r²SCAN gives IrNa2Si3 (P63/mmc, #194) a contribution of silicon p states to the DOS at the Fermi energy of 0.180 per eV per atom of any kind.